{"compound": "Sr2TaO4", "space_group": "I4/mmm", "method": "DFT (LDA)", "near-Fermi-level density of states (DOS, window half-width ≈ 0.2 eV) [states/eV per atom]": 0.321}
{"compound": "D019 Fe3Ga", "space_group": "P63/mmc", "experiment": "Fe3Ga (Fm-3m): ordered moment = 2.18 μB (for Fe, 298 K, site D)", "method": "DFT (r2SCAN)", "near-Fermi-level density of states (DOS, window half-width ≈ 0.2 eV) [states/eV per atom]": 0.499, "spin polarisation of the electronic states near the Fermi level [%]": -31.80, "largest single-site spin moment (m_max) [Bohr magnetons]": 2.508}
{"compound": "SnTe3", "space_group": "Cmcm", "method": "r2SCAN+rVV10", "near-Fermi-level density of states (DOS, window half-width ≈ 0.2 eV) [states/eV per atom]": 0.526, "isotropic shear modulus μ (Hill approximation) [GPa]": 10.68, "Hill-averaged Young's modulus [GPa]": 29.36, "structural energy difference relative to the P4/nmm form [meV/atom]": 16.06, "Hill-averaged Poisson ratio": 0.375}
{"compound": "ZrPtAl", "space_group": "P-62m", "method": "DFT (r2SCAN)", "remark": "doubtful: the average over energy may be far from the value at the Fermi level itself, and can even change the other way", "near-Fermi-level density of states (DOS, window half-width ≈ 0.2 eV) [states/eV per atom]": 0.603}
{"compound": "TiWPt2Si4", "space_group": "P2/m", "method": "mBEEF", "near-Fermi-level density of states (DOS, window half-width ≈ 0.2 eV) [states/eV per atom]": 0.381}
{"compound": "Hf3Ti3CoSeS", "space_group": "P-6", "system": "+0.8% biaxial strain in the (0001) plane", "method": "HISS+SOC", "near-Fermi-level density of states (DOS, window half-width ≈ 0.2 eV) [states/eV per atom]": 0.368}
{"compound": "Ta3W", "space_group": "Immm", "method": "rev-vdW-DF2", "near-Fermi-level density of states (DOS, window half-width ≈ 0.2 eV) [states/eV per atom]": 0.950, "mean carrier speed at the Fermi energy [10⁵ m/s]": 4.969}
{"compound": "diplatinum silicide", "space_group": "I4/mmm", "method": "vdW-DF-cx", "near-Fermi-level density of states (DOS, window half-width ≈ 0.2 eV) [states/eV per atom]": 0.246, "mean carrier speed at the Fermi energy [10⁵ m/s]": 10.81, "isotropic shear modulus μ (Hill approximation) [GPa]": 61.51, "Hill-averaged Young's modulus [GPa]": 168.8, "elastic modulus C11 [GPa]": 289.4, "elastic modulus C12 [GPa]": 218.2}
{"compound": "YNiIn", "space_group": "P-62m", "system": "+2% biaxial strain in the (10-10) plane", "method": "WC", "near-Fermi-level density of states (DOS, window half-width ≈ 0.2 eV) [states/eV per atom]": 0.822}
{"compound": "Ni2In-type Cu2In", "method": "LDA (VWN)", "near-Fermi-level density of states (DOS, window half-width ≈ 0.2 eV) [states/eV per atom]": 0.177}
{"compound": "Zr3Se2Te4", "space_group": "P-3m1", "method": "vdW-DF3-opt1", "near-Fermi-level density of states (DOS, window half-width ≈ 0.2 eV) [states/eV per atom]": 0.313}
{"compound": "W3Ni", "space_group": "Pm-3n", "system": "in the Cr3Ni lattice", "method": "TM", "near-Fermi-level density of states (DOS, window half-width ≈ 0.2 eV) [states/eV per atom]": 0.643, "largest single-site spin moment (m_max) [Bohr magnetons]": 0.000}
{"compound": "HfNi2Ru4Zn", "space_group": "Amm2", "system": "-2.25% isotropic strain within the (001) plane", "method": "DFT (r2SCAN)", "near-Fermi-level density of states (DOS, window half-width ≈ 0.2 eV) [states/eV per atom]": 0.864, "E_strained − E_unstrained [meV/atom]": 14.45, "average in-plane normal stress (+ tensile, − compressive) [GPa]": -7.728}
{"compound": "BaCu4As2", "space_group": "R-3m", "method": "DFT (LDA)", "near-Fermi-level density of states (DOS, window half-width ≈ 0.2 eV) [states/eV per atom]": 0.250}
{"compound": "Ir4CoAl5", "space_group": "P4/mmm", "method": "DFT (LDA)", "near-Fermi-level density of states (DOS, window half-width ≈ 0.2 eV) [states/eV per atom]": 0.253, "largest single-site spin moment (m_max) [Bohr magnetons]": 0.000}
{"compound": "Rh4Ni3", "space_group": "Cm", "method": "DFT (r2SCAN)", "near-Fermi-level density of states (DOS, window half-width ≈ 0.2 eV) [states/eV per atom]": 1.172, "spin polarisation of the electronic states near the Fermi level [%]": -18.09, "largest single-site spin moment (m_max) [Bohr magnetons]": 0.862}
{"compound": "Pb3Ge5", "space_group": "R3m", "method": "rSCAN", "near-Fermi-level density of states (DOS, window half-width ≈ 0.2 eV) [states/eV per atom]": 0.353}
{"compound": "Ti5Cr", "space_group": "Cmmm", "method": "DFT (LDA)", "near-Fermi-level density of states (DOS, window half-width ≈ 0.2 eV) [states/eV per atom]": 1.328}
{"compound": "TiPt5P", "space_group": "P4/mmm", "system": "ε_biax = +3% in the (001) plane, all other strains zero", "method": "MS2", "near-Fermi-level density of states (DOS, window half-width ≈ 0.2 eV) [states/eV per atom]": 0.642}
{"compound": "HfCoGa2", "space_group": "Cmcm", "system": "+1% biaxial strain in the (100) plane", "method": "r2SCAN+SOC", "near-Fermi-level density of states (DOS, window half-width ≈ 0.2 eV) [states/eV per atom]": 0.407}
{"compound": "PtAl", "space_group": "R-3m", "system": "in the PtCu lattice", "method": "DFT (LDA)", "near-Fermi-level density of states (DOS, window half-width ≈ 0.2 eV) [states/eV per atom]": 0.353, "mean carrier speed at the Fermi energy [10⁵ m/s]": 7.582}
{"compound": "Zr2Ta2NbFe", "space_group": "C2/m", "method": "BLYP", "remark": "doubtful: the average over energy may be far from the value at the Fermi level itself, and can even change the other way", "near-Fermi-level density of states (DOS, window half-width ≈ 0.2 eV) [states/eV per atom]": 0.911}
{"compound": "CaPtFeGe2", "space_group": "I-4m2", "system": "in the CaCuFeGe2 lattice", "method": "TASK", "near-Fermi-level density of states (DOS, window half-width ≈ 0.2 eV) [states/eV per atom]": 0.356}
{"compound": "AgCuZn4", "space_group": "C2/m", "method": "HISS", "near-Fermi-level density of states (DOS, window half-width ≈ 0.2 eV) [states/eV per atom]": 0.162}